Relaxed structures from a DFT study of Al on Ge's site next to interstitial F in Ge (Fd-3m)

They can include metastable forms and reference structures, such as a clean host or a free molecule. Learned potentials proposed many of the starting structures, and made any amorphous part.

A periodic cell (AlFGe255), relaxed in HSE06:
257
Lattice="-11.372 11.372 11.372 11.372 -11.372 11.372 11.372 11.372 -11.372" pbc="T T T"
Ge 8.526 8.526 -8.523
Ge 11.371 11.371 -8.526
Ge 7.105 7.106 -7.105
Ge 12.8 7.106 -7.102
Ge 9.951 9.948 -7.106
Ge 7.107 12.794 -7.108
Ge 8.526 5.687 -5.683
Ge 14.216 5.686 -5.664
Ge 5.684 8.53 -5.687
Ge 11.373 8.529 -5.683
Ge 8.529 11.372 -5.686
Ge 5.688 14.219 -5.688
Ge 7.106 4.264 -4.265
Ge 9.95 7.109 -4.264
Ge 7.107 9.95 -4.266
Ge 4.273 12.804 -4.265
Ge 7.103 15.634 -4.264
Ge 2.839 2.842 -2.841
Ge 8.526 2.846 -2.842
Ge 14.217 2.864 -2.844
Ge 5.681 5.679 -2.85
Ge 11.368 5.689 -2.839
Ge 8.528 8.53 -2.844
Ge 14.204 8.537 -2.846
Ge 5.687 11.373 -2.846
Ge 1.421 1.42 -1.417
Ge 7.105 1.424 -1.423
Ge 12.8 1.427 -1.423
Ge 18.503 1.433 -1.412
Ge 4.263 4.261 -1.422
Ge 9.95 4.264 -1.42
Ge 15.647 4.292 -1.412
Ge 1.428 7.111 -1.418
Ge 7.109 7.092 -1.437
Ge 12.793 7.109 -1.419
Ge 4.266 9.946 -1.431
Ge 9.95 9.952 -1.421
Ge 7.108 12.792 -1.424
Ge 4.261 15.639 -1.424
Ge 1.42 18.482 -1.422
Ge 2.843 -0.001 0.002
Ge 8.526 0.006 -0.003
Ge 14.217 0.005 0.002
Ge 19.895 -0.009 0.008
Ge 0.042 2.843 0.045
Ge 5.684 2.842 0.001
Ge 11.373 2.845 0
Ge 17.061 2.849 -0.001
Ge 2.844 5.682 0.001
Ge 8.528 5.685 0.001
Ge 14.204 5.682 0.008
Ge 5.68 8.502 -0.027
Ge 11.37 8.53 0.001
Ge 2.83 11.361 -0.018
Ge 8.529 11.374 -0.001
Ge 5.681 14.212 -0.009
Ge 2.842 17.061 -0.001
Ge -0.001 19.901 0.002
Ge 1.421 -1.423 1.424
Ge 7.108 -1.414 1.417
Ge 12.793 -1.419 1.421
Ge 18.48 -1.427 1.429
Ge -1.421 1.42 1.423
Ge 4.265 1.42 1.425
Ge 9.951 1.423 1.42
Ge 15.64 1.427 1.421
Ge 7.107 4.262 1.422
Ge 12.786 4.267 1.429
Ge -1.42 7.111 1.432
Ge 4.266 7.098 1.417
Ge 9.95 7.107 1.423
Ge 1.415 9.946 1.418
Ge 7.113 9.904 1.376
Ge 4.25 12.782 1.394
Ge 1.37 15.645 1.373
Ge 7.103 15.634 1.41
Ge -1.424 18.482 1.424
Ge 1.448 4.265 1.451
Ge 2.845 -2.841 2.848
Ge 8.523 -2.835 2.834
Ge 14.215 -2.841 2.842
Ge 5.686 -0.001 2.844
Ge 11.371 0.002 2.842
Ge 17.058 0.001 2.842
Ge -2.844 2.842 2.842
Ge 8.529 2.842 2.843
Ge 14.214 2.845 2.842
Ge -0.001 5.682 2.848
Ge 5.687 5.683 2.844
Ge 11.366 5.686 2.849
Ge 17.054 5.687 2.842
Ge -2.85 8.53 2.848
Ge 2.83 8.51 2.832
Ge 8.529 8.528 2.846
Ge 14.211 8.53 2.846
Ge 5.663 11.296 2.768
Ge -0.022 11.361 2.832
Ge 2.76 14.193 2.763
Ge -0.003 17.061 2.846
Ge 2.859 2.841 2.862
Ge 7.123 12.685 4.156
Ge 4.149 15.65 4.15
Ge 7.13 -4.254 4.275
Ge 12.793 -4.261 4.263
Ge 4.268 -1.422 4.271
Ge 9.952 -1.42 4.263
Ge 15.637 -1.419 4.264
Ge 1.422 1.42 4.268
Ge 7.108 1.42 4.265
Ge 12.794 1.424 4.264
Ge -1.425 4.261 4.266
Ge 4.273 4.264 4.276
Ge 9.946 4.265 4.267
Ge 15.634 4.266 4.264
Ge 1.415 7.098 4.269
Ge 7.108 7.104 4.263
Ge 12.789 7.11 4.266
Ge -1.434 9.946 4.269
Ge 4.25 9.922 4.253
Ge 9.948 9.958 4.27
Ge -4.267 12.806 4.277
Ge 1.39 12.781 4.252
Ge -1.427 15.64 4.264
Ge 5.287 13.82 5.292
Ge 14.211 -5.685 5.685
Ge 8.609 -5.605 5.687
Ge 5.689 -2.844 5.692
Ge 11.413 -2.8 5.687
Ge 2.841 -0.001 5.688
Ge 8.528 -0.001 5.685
Ge 14.23 0.018 5.684
Ge -0.002 2.842 5.687
Ge 5.688 2.84 5.691
Ge 11.37 2.844 5.685
Ge -2.854 5.677 5.684
Ge 2.842 5.683 5.69
Ge 8.527 5.685 5.689
Ge 14.213 5.688 5.686
Ge -5.689 8.53 5.687
Ge -0.032 8.499 5.683
Ge 5.681 8.52 5.684
Ge 11.37 8.532 5.689
Ge 2.757 11.289 5.664
Ge -2.849 11.373 5.69
Ge 8.529 11.374 5.709
Ge -5.691 14.221 5.692
Ge -0.011 14.212 5.684
F 6.337 14.915 6.409
Ge 12.792 -7.102 7.113
Ge 4.275 -4.254 7.135
Ge 15.635 -4.265 7.104
Ge 10.008 -4.204 7.105
Ge 1.414 -1.414 7.111
Ge 7.11 -1.421 7.113
Ge 12.82 -1.393 7.108
Ge -1.426 1.424 7.108
Ge 4.262 1.42 7.11
Ge 9.948 1.422 7.104
Ge 1.419 4.262 7.11
Ge 7.104 4.265 7.106
Ge 12.791 4.266 7.105
Ge -7.108 7.105 7.108
Ge -1.442 7.09 7.111
Ge 4.261 7.104 7.111
Ge 9.949 7.109 7.107
Ge 1.369 9.9 7.116
Ge 7.103 9.939 7.106
Ge -4.269 9.95 7.11
Ge 4.146 12.676 7.119
Ge -7.111 12.794 7.11
Ge -1.427 12.792 7.111
Ge 1.408 15.634 7.105
Al 7.382 -6.828 7.389
Ge 11.378 -5.677 8.539
Ge 8.536 -2.834 8.539
Ge 14.217 -2.842 8.525
Ge -0.006 0.006 8.529
Ge 5.682 -0.001 8.531
Ge 11.371 0.004 8.525
Ge -2.845 2.845 8.529
Ge 2.841 2.842 8.531
Ge 8.518 2.84 8.521
Ge 14.214 2.846 8.526
Ge -5.686 5.687 8.529
Ge -0.002 5.685 8.53
Ge 5.686 5.685 8.53
Ge 11.37 5.687 8.528
Ge -8.526 8.525 8.529
Ge -2.846 8.53 8.53
Ge 2.842 8.527 8.532
Ge 8.53 8.527 8.533
Ge -5.689 11.372 8.531
Ge -0.004 11.374 8.532
Ge 5.704 11.374 8.529
Ge 11.379 11.362 8.527
Ge 8.612 -8.526 8.613
Ge 5.691 -5.595 8.62
Ge 7.101 1.422 9.95
Ge 12.787 1.425 9.942
Ge 4.265 4.265 9.949
Ge 9.931 4.268 9.934
Ge 4.267 9.959 9.949
Ge 10.011 -7.109 10.014
Ge 7.105 -4.196 10.019
Ge 4.26 -1.42 9.955
Ge 9.952 -1.412 9.954
Ge 1.417 1.423 9.953
Ge -1.423 4.264 9.952
Ge -4.267 7.109 9.952
Ge 1.42 7.107 9.953
Ge 7.105 7.109 9.952
Ge -7.109 9.949 9.953
Ge -1.424 9.952 9.953
Ge 9.95 9.952 9.953
Ge 11.34 2.84 11.343
Ge 8.537 -5.676 11.382
Ge 5.683 -2.795 11.42
Ge 11.368 -2.844 11.371
Ge 2.839 0.003 11.374
Ge 8.522 0.004 11.374
Ge -0.002 2.845 11.375
Ge 5.683 2.844 11.373
Ge -2.842 5.69 11.37
Ge 2.846 5.686 11.369
Ge 8.526 5.687 11.373
Ge -5.686 8.529 11.375
Ge -0.001 8.53 11.372
Ge 5.685 8.532 11.372
Ge 7.11 -7.102 12.794
Ge 4.26 -4.261 12.796
Ge 1.418 -1.419 12.796
Ge 7.106 -1.39 12.825
Ge -1.424 1.426 12.801
Ge 4.261 1.425 12.797
Ge 9.938 1.425 12.789
Ge 1.427 4.267 12.788
Ge 7.103 4.267 12.794
Ge -7.106 7.106 12.801
Ge -1.422 7.109 12.796
Ge 4.263 7.11 12.792
Ge 0 0.005 14.22
Ge 5.681 0.02 14.235
Ge 2.84 2.845 14.216
Ge 8.523 2.847 14.216
Ge -2.843 2.865 14.216
Ge -5.667 5.686 14.217
Ge 0.007 5.683 14.205
Ge 5.683 5.688 14.216
Ge 7.101 -4.265 15.638
Ge 4.261 -1.419 15.64
Ge 1.419 1.427 15.642
Ge -1.412 4.29 15.647
Ge 4.261 4.267 15.637
Ge 2.84 0.001 17.06
Ge -0.003 2.848 17.063
Ge 1.427 -1.427 18.483
Ge -1.412 1.432 18.506

A periodic cell (AlFGe255, charge -2), relaxed in HSE06:
257
Lattice="-11.372 11.372 11.372 11.372 -11.372 11.372 11.372 11.372 -11.372" pbc="T T T"
Ge 9.949 12.793 -9.947
Ge 11.371 11.368 -8.531
Ge 9.951 9.946 -7.106
Ge 7.105 12.794 -7.104
Ge 11.379 8.515 -5.694
Ge 8.532 11.369 -5.688
Ge 5.686 14.215 -5.678
Ge 14.227 5.709 -5.63
Ge 7.106 4.263 -4.261
Ge 9.951 7.103 -4.265
Ge 7.107 9.945 -4.27
Ge 12.792 9.946 -4.266
Ge 4.263 12.791 -4.257
Ge 2.843 2.84 -2.841
Ge 5.684 5.681 -2.843
Ge 11.37 5.679 -2.841
Ge 8.531 8.525 -2.845
Ge 5.696 11.366 -2.846
Ge 2.844 14.216 -2.834
Ge 5.668 17.041 -2.826
Ge 4.263 9.922 -1.453
Ge 1.422 1.418 -1.419
Ge 18.477 1.423 -1.423
Ge 4.262 4.263 -1.418
Ge 9.946 4.263 -1.42
Ge 15.634 4.262 -1.428
Ge 1.423 7.109 -1.42
Ge 7.107 7.104 -1.422
Ge 12.795 7.106 -1.423
Ge 9.955 9.945 -1.421
Ge 1.424 12.797 -1.398
Ge 7.126 12.797 -1.441
Ge 4.252 15.624 -1.39
Ge 19.894 0.005 0
Ge 0.008 2.841 0.011
Ge 5.687 2.839 -0.001
Ge 11.372 2.839 -0.003
Ge 17.054 2.844 -0.002
Ge 2.844 5.688 0.003
Ge 8.528 5.681 0.001
Ge 14.216 5.683 -0.002
Ge -0.002 8.527 0.007
Ge 5.689 8.527 -0.004
Ge 11.377 8.523 0
Ge 2.855 11.316 -0.023
Ge 8.531 11.366 -0.011
Ge 5.68 14.143 0.005
Ge 2.771 17.053 0.005
Ge 12.791 -1.422 1.42
Ge 18.463 -1.407 1.422
Ge 4.266 1.416 1.419
Ge 9.95 1.42 1.42
Ge 15.63 1.425 1.42
Ge 1.424 4.266 1.428
Ge 7.104 4.263 1.424
Ge 12.796 4.258 1.42
Ge 18.476 4.262 1.423
Ge -1.426 7.106 1.423
Ge 4.262 7.114 1.424
Ge 9.964 7.091 1.422
Ge 15.634 7.104 1.423
Ge 7.139 9.922 1.422
Ge 12.792 9.949 1.425
Ge 1.406 9.955 1.424
Ge 4.272 12.666 1.413
Ge -1.417 12.778 1.425
Ge 9.942 12.791 1.423
Ge 1.294 15.645 1.413
Ge 7.076 15.624 1.434
Ge 4.252 18.448 1.434
Ge 1.419 21.315 1.423
F 4.104 15.476 1.582
Al 3.064 14.437 2.621
Ge 8.544 -2.827 2.85
Ge 14.212 -2.845 2.843
Ge 19.879 -2.822 2.839
Ge 5.686 -0.008 2.843
Ge 11.38 0.009 2.845
Ge 17.047 0.009 2.845
Ge -2.845 2.843 2.846
Ge 2.846 2.84 2.839
Ge 8.527 2.84 2.843
Ge 14.218 2.847 2.845
Ge 0 5.689 2.847
Ge 5.682 5.688 2.842
Ge 11.38 5.675 2.845
Ge -2.837 8.535 2.849
Ge 2.841 8.54 2.844
Ge 8.549 8.508 2.839
Ge 5.709 11.316 2.83
Ge 11.367 11.372 2.841
Ge -2.833 14.214 2.844
Ge 8.519 14.216 2.842
Ge -0.056 17.081 2.83
Ge 2.844 19.892 2.842
Ge 0.045 11.417 2.878
Ge 5.68 17.053 2.915
Ge 1.56 12.933 4.125
Ge -1.404 9.968 4.248
Ge 7.126 -4.245 4.261
Ge 4.263 -1.429 4.267
Ge 9.962 -1.41 4.264
Ge 15.633 -1.423 4.265
Ge 1.427 1.417 4.259
Ge 7.105 1.418 4.264
Ge 12.799 1.427 4.268
Ge -1.422 4.266 4.266
Ge 4.258 4.266 4.261
Ge 9.949 4.261 4.265
Ge 15.638 4.267 4.27
Ge -4.261 7.111 4.264
Ge 1.421 7.115 4.265
Ge 7.105 7.109 4.263
Ge 12.793 7.105 4.268
Ge 4.261 9.955 4.28
Ge 9.946 9.952 4.266
Ge -4.257 12.793 4.265
Ge 7.084 12.797 4.261
Ge -1.417 15.633 4.28
Ge -4.263 18.478 4.263
Ge 1.425 18.456 4.261
Ge 4.272 15.645 4.392
Ge 2.807 11.417 5.641
Ge 0.045 14.18 5.641
Ge 8.531 -5.676 5.692
Ge 5.696 -2.84 5.692
Ge 11.373 -2.84 5.689
Ge 17.058 -2.849 5.681
Ge 2.844 -0.004 5.686
Ge 8.532 0.002 5.689
Ge 14.216 0 5.69
Ge 0.008 2.841 5.677
Ge 5.675 2.841 5.677
Ge 11.371 2.845 5.69
Ge -2.845 5.687 5.69
Ge 2.838 5.689 5.686
Ge 8.522 5.686 5.681
Ge 14.214 5.686 5.694
Ge -5.686 8.528 5.69
Ge 0 8.541 5.686
Ge 5.679 8.527 5.688
Ge 11.368 8.532 5.684
Ge -2.831 11.372 5.686
Ge 8.515 11.38 5.678
Ge -5.684 14.211 5.686
Ge 5.709 14.228 5.742
Ge -2.846 17.051 5.688
Ge 7.139 -7.109 7.136
Ge 12.792 -7.111 7.109
Ge 9.955 -4.265 7.113
Ge 15.636 -4.281 7.093
Ge 4.263 -4.233 7.136
Ge 7.107 -1.416 7.113
Ge 12.792 -1.42 7.112
Ge -1.41 1.422 7.096
Ge 4.261 1.421 7.109
Ge 9.951 1.42 7.112
Ge -4.266 4.267 7.115
Ge 1.419 4.266 7.108
Ge 7.091 4.264 7.093
Ge 12.791 4.263 7.115
Ge -7.105 7.107 7.115
Ge -1.421 7.114 7.106
Ge 4.262 7.106 7.111
Ge 9.945 7.107 7.102
Ge -4.258 9.952 7.106
Ge 1.438 9.968 7.09
Ge 7.103 9.951 7.107
Ge -7.107 12.792 7.108
Ge -1.404 12.81 7.09
Ge 4.261 12.778 7.103
Ge 9.946 12.792 7.106
Ge 1.406 15.633 7.103
Ge 5.689 -5.683 8.531
Ge 11.377 -5.686 8.535
Ge 14.218 -2.864 8.508
Ge 8.531 -2.841 8.533
Ge 0.001 -0.003 8.526
Ge 5.686 0.005 8.535
Ge 11.379 0.008 8.542
Ge -2.828 2.836 8.513
Ge 2.84 2.843 8.531
Ge 8.507 2.847 8.508
Ge -0.005 5.687 8.53
Ge 5.68 5.685 8.529
Ge 11.366 5.696 8.526
Ge -2.851 8.521 8.537
Ge 2.837 8.535 8.523
Ge 8.525 8.531 8.527
Ge -5.686 11.368 8.53
Ge 0 11.372 8.517
Ge 5.679 11.37 8.531
Ge -2.837 14.209 8.523
Ge 2.841 14.214 8.519
Ge 8.55 -8.525 8.55
Ge 2.847 -2.822 8.55
Ge 9.922 4.263 9.919
Ge 1.421 7.111 9.947
Ge 12.797 7.127 9.931
Ge -1.421 9.952 9.944
Ge -4.261 12.794 9.947
Ge 1.421 12.793 9.943
Ge 9.964 -7.108 9.967
Ge 7.107 -4.264 9.954
Ge 4.264 -1.407 9.967
Ge 9.951 -1.421 9.955
Ge 1.417 1.422 9.953
Ge 7.108 1.423 9.952
Ge -1.429 4.267 9.951
Ge 4.263 4.262 9.954
Ge -4.275 7.098 9.96
Ge 7.103 7.108 9.95
Ge -7.105 9.943 9.951
Ge 4.262 9.947 9.952
Ge 9.945 9.955 9.951
Ge 11.316 2.855 11.349
Ge 8.528 -5.687 11.377
Ge 5.684 -2.843 11.377
Ge 2.841 0.009 11.383
Ge 8.526 -0.002 11.379
Ge -0.008 2.843 11.372
Ge 5.688 2.844 11.375
Ge -2.86 5.669 11.389
Ge 2.839 5.687 11.371
Ge 8.527 5.689 11.368
Ge -5.704 8.512 11.389
Ge -0.005 8.528 11.371
Ge 5.68 8.529 11.373
Ge 11.366 8.532 11.362
Ge -8.53 11.364 11.372
Ge -2.845 11.368 11.371
Ge 2.839 11.372 11.369
Ge 7.105 -1.425 12.795
Ge 4.266 1.425 12.8
Ge 1.416 4.267 12.791
Ge 7.113 4.262 12.795
Ge -1.429 7.107 12.79
Ge 4.263 7.104 12.796
Ge 9.922 7.139 12.795
Ge -4.266 9.943 12.79
Ge 5.687 -5.685 14.219
Ge 2.843 -2.845 14.218
Ge 5.688 0 14.219
Ge 2.84 2.847 14.211
Ge -0.008 5.686 14.216
Ge 5.688 5.683 14.214
Ge 4.265 -1.422 15.638
Ge 1.417 1.427 15.631
Ge -1.43 4.263 15.639
Ge 4.266 4.258 15.633
Ge 1.417 7.105 15.636
Ge 2.84 0.009 17.049
Ge 2.841 5.675 17.049
Ge -0.005 2.845 17.058
Ge 1.421 -1.41 18.468
Ge 2.836 -2.828 19.885
Ge -0.004 0.002 19.898

A periodic cell (AlFGe255), relaxed in r2SCAN:
257
Lattice="-11.3521 11.3521 11.3521 11.3521 -11.3521 11.3521 11.3521 11.3521 -11.3521" pbc="T T T"
Ge 9.934 12.768 -9.934
Ge 8.513 8.51 -8.51
Ge 11.352 11.35 -8.514
Ge 7.095 7.092 -7.093
Ge 12.786 7.09 -7.087
Ge 9.937 9.929 -7.095
Ge 7.098 12.769 -7.097
Ge 8.514 5.676 -5.673
Ge 14.204 5.668 -5.654
Ge 5.676 8.514 -5.677
Ge 11.357 8.512 -5.674
Ge 8.517 11.35 -5.677
Ge 5.678 14.19 -5.679
Ge 7.095 4.26 -4.254
Ge 9.935 7.095 -4.257
Ge 7.097 9.931 -4.26
Ge 4.265 12.777 -4.258
Ge 7.091 15.604 -4.257
Ge 2.836 2.836 -2.837
Ge 8.514 2.84 -2.837
Ge 14.204 2.859 -2.845
Ge 5.674 5.673 -2.841
Ge 11.353 5.678 -2.836
Ge 8.516 8.514 -2.839
Ge 5.678 11.351 -2.842
Ge 1.421 1.418 -1.414
Ge 7.095 1.421 -1.421
Ge 12.786 1.427 -1.424
Ge 18.468 1.426 -1.414
Ge 4.257 4.253 -1.42
Ge 9.935 4.256 -1.419
Ge 15.631 4.289 -1.414
Ge 1.423 7.096 -1.418
Ge 7.098 7.085 -1.429
Ge 12.775 7.095 -1.418
Ge 4.259 9.927 -1.429
Ge 9.935 9.933 -1.419
Ge 7.097 12.768 -1.423
Ge 4.256 15.611 -1.423
Ge 2.841 -0.002 0.002
Ge 8.513 0.004 -0.004
Ge 14.195 0.004 0
Ge 0.033 2.839 0.035
Ge 5.676 2.836 0
Ge 11.357 2.839 -0.002
Ge 17.034 2.843 -0.004
Ge 2.839 5.671 -0.001
Ge 8.516 5.675 0
Ge 14.183 5.67 0.005
Ge 5.672 8.494 -0.019
Ge 11.353 8.514 0
Ge 2.829 11.339 -0.017
Ge 8.516 11.353 -0.001
Ge 5.673 14.186 -0.01
Ge 2.837 17.029 -0.004
Ge 0.001 19.865 0.001
Ge 1.421 -1.422 1.421
Ge 7.096 -1.413 1.413
Ge 12.773 -1.417 1.417
Ge 18.448 -1.425 1.425
Ge 4.26 1.417 1.422
Ge 9.937 1.419 1.415
Ge 15.616 1.424 1.416
Ge 1.441 4.256 1.442
Ge 7.097 4.254 1.418
Ge 12.767 4.26 1.425
Ge -1.413 7.097 1.43
Ge 4.259 7.084 1.413
Ge 9.935 7.095 1.42
Ge 1.414 9.928 1.414
Ge 7.1 9.9 1.386
Ge 4.245 12.76 1.392
Ge 1.362 15.618 1.364
Ge 7.094 15.606 1.405
Ge -1.419 18.449 1.421
Ge 2.746 14.165 2.746
Ge 2.843 -2.838 2.842
Ge 14.193 -2.836 2.836
Ge 5.678 -0.002 2.839
Ge 11.352 0 2.836
Ge 17.03 0.001 2.836
Ge -2.837 2.836 2.836
Ge 8.517 2.836 2.836
Ge 14.19 2.838 2.836
Ge 0.003 5.672 2.843
Ge 5.678 5.672 2.837
Ge 11.349 5.676 2.843
Ge 17.026 5.676 2.836
Ge -2.844 8.514 2.842
Ge 2.829 8.496 2.826
Ge 8.516 8.513 2.84
Ge -0.022 11.339 2.825
Ge 5.66 11.299 2.785
Ge 0 17.031 2.842
Ge 2.852 2.835 2.851
Ge 4.136 15.611 4.127
Ge 4.245 9.906 4.246
Ge 7.133 12.69 4.176
Ge 1.387 12.755 4.242
Ge 7.116 -4.252 4.265
Ge 12.773 -4.252 4.256
Ge 4.263 -1.422 4.263
Ge 9.934 -1.42 4.254
Ge 15.612 -1.417 4.255
Ge 1.421 1.416 4.258
Ge 7.098 1.417 4.256
Ge 12.773 1.42 4.255
Ge -1.419 4.252 4.257
Ge 4.265 4.255 4.263
Ge 9.931 4.256 4.258
Ge 15.609 4.256 4.255
Ge 1.416 7.086 4.261
Ge 7.097 7.091 4.254
Ge 12.77 7.096 4.259
Ge -1.431 9.926 4.26
Ge 9.936 9.937 4.259
Ge -4.257 12.787 4.274
Ge -1.422 15.612 4.256
Ge 5.278 13.8 5.286
Ge 14.188 -5.675 5.675
Ge 8.58 -5.619 5.669
Ge 5.682 -2.842 5.682
Ge 11.385 -2.803 5.677
Ge 2.838 -0.003 5.676
Ge 8.515 -0.003 5.674
Ge 14.204 0.013 5.673
Ge 0 2.835 5.676
Ge 5.678 2.834 5.676
Ge 11.353 2.838 5.674
Ge -2.849 5.664 5.673
Ge 2.839 5.672 5.679
Ge 8.514 5.674 5.676
Ge 14.191 5.676 5.675
Ge -5.677 8.513 5.677
Ge -0.034 8.48 5.672
Ge 5.673 8.504 5.673
Ge 11.354 8.514 5.678
Ge 2.746 11.26 5.652
Ge 8.526 11.347 5.702
Ge -2.842 11.353 5.68
Ge -5.679 14.199 5.685
Ge -0.009 14.186 5.672
F 6.121 15.002 6.484
Ge 12.771 -7.091 7.099
Ge 4.279 -4.253 7.127
Ge 15.609 -4.258 7.092
Ge 9.978 -4.211 7.088
Ge 1.415 -1.413 7.098
Ge 7.1 -1.42 7.1
Ge 12.793 -1.397 7.094
Ge -1.421 1.419 7.095
Ge 4.257 1.417 7.095
Ge 9.933 1.419 7.09
Ge 1.419 4.253 7.096
Ge 7.091 4.256 7.09
Ge 12.771 4.257 7.092
Ge -7.092 7.091 7.094
Ge -1.439 7.074 7.098
Ge 4.256 7.09 7.098
Ge 9.934 7.094 7.093
Ge -4.26 9.932 7.097
Ge 1.363 9.878 7.104
Ge 7.094 9.919 7.093
Ge 4.137 12.642 7.097
Ge -7.096 12.771 7.097
Ge -1.422 12.769 7.098
Ge 1.411 15.604 7.091
Al 7.344 -6.82 7.37
Ge 11.355 -5.671 8.52
Ge 2.831 -2.833 8.509
Ge 8.525 -2.828 8.525
Ge 14.191 -2.839 8.509
Ge -0.003 0.004 8.514
Ge 5.674 -0.002 8.514
Ge 11.355 0.005 8.51
Ge -2.838 2.838 8.512
Ge 2.839 2.836 8.514
Ge 8.503 2.834 8.502
Ge 14.192 2.84 8.51
Ge -5.673 5.675 8.513
Ge 0 5.673 8.514
Ge 5.679 5.674 8.514
Ge 11.352 5.675 8.511
Ge -8.508 8.509 8.513
Ge -2.839 8.515 8.514
Ge 2.837 8.51 8.516
Ge 8.518 8.51 8.517
Ge 5.693 11.35 8.51
Ge -5.677 11.352 8.516
Ge 0 11.355 8.518
Ge 8.58 -8.522 8.571
Ge 5.704 -5.56 8.631
Ge 4.254 -1.417 9.936
Ge 9.939 -1.409 9.936
Ge 1.418 1.42 9.934
Ge 7.09 1.419 9.931
Ge 12.768 1.423 9.924
Ge -1.418 4.255 9.933
Ge 4.26 4.256 9.93
Ge 9.912 4.259 9.912
Ge -4.257 7.096 9.933
Ge 1.419 7.092 9.935
Ge 7.095 7.095 9.935
Ge 12.771 7.096 9.93
Ge -7.095 9.931 9.935
Ge -1.419 9.935 9.935
Ge 4.259 9.938 9.931
Ge 9.935 9.933 9.935
Ge 9.977 -7.102 9.979
Ge 7.101 -4.166 10.024
Ge 11.318 2.834 11.319
Ge -2.834 5.679 11.348
Ge 2.844 5.675 11.347
Ge 8.525 -5.666 11.363
Ge 5.672 -2.778 11.413
Ge 11.35 -2.84 11.35
Ge 2.836 0.003 11.353
Ge 8.508 0.004 11.352
Ge 0.002 2.84 11.353
Ge 5.675 2.838 11.352
Ge 8.514 5.676 11.353
Ge -5.675 8.513 11.353
Ge 0.001 8.514 11.351
Ge 5.677 8.515 11.351
Ge 8.508 11.341 11.357
Ge 7.1 -7.091 12.771
Ge 4.254 -4.254 12.774
Ge 1.419 -1.418 12.772
Ge 7.095 -1.38 12.811
Ge -1.416 1.421 12.775
Ge 4.257 1.422 12.774
Ge 9.921 1.422 12.765
Ge 1.428 4.259 12.764
Ge 7.092 4.258 12.771
Ge -7.093 7.092 12.776
Ge -1.417 7.096 12.771
Ge 4.257 7.096 12.769
Ge 2.836 -2.838 14.194
Ge 0.003 0.003 14.193
Ge 5.674 0.026 14.216
Ge 2.838 2.84 14.19
Ge 8.511 2.842 14.191
Ge -2.827 2.864 14.185
Ge -5.659 5.672 14.188
Ge 0.013 5.676 14.177
Ge 5.675 5.677 14.19
Ge -2.844 8.519 14.179
Ge 7.09 -4.26 15.609
Ge 4.257 -1.417 15.612
Ge 1.421 1.423 15.613
Ge -1.4 4.282 15.613
Ge 4.256 4.259 15.609
Ge 2.838 0 17.03
Ge 0.001 2.841 17.031
Ge 1.428 -1.426 18.449
Ge -1.4 1.423 18.472
Ge 0.013 -0.013 19.866
